Calculated properties

Crystal & Symmetry & System & Theory & Remark & Result \\
\hline
orthorhombic Zn$_{2}$Mg$_{2}$S$_{3}$Te & Amm2 & uniaxially strained by -2.4% along [010] & r²SCAN+D3(BJ) & - & E$_{strained}$ − E$_{unstrained}$ 2.975 meV per atom; uniaxial tensile stress (negative in compression) -1.741 GPa \\
hexagonal Ag$_{5}$Rb & P6/mmm & - & PET-MAD-S 1.6 (machine-learned potential) & without LO-TO splitting & top zone-centre optical mode 171 1/cm \\
monoclinic Al$_{2}$AgLiTe$_{2}$Se$_{2}$ & C2 & - & DFT-r2SCAN & - & volume 26.7 Å^3/atom \\
tetragonal TiTa$_{2}$C$_{3}$ & I4/mmm & - & DFT-r2SCAN & - & cell parameter a 3.133 Å; c-axis length 13.27 Å; theoretical density 11.36 g/cc; average distance from each atom to its closest neighbor 2.175 Å \\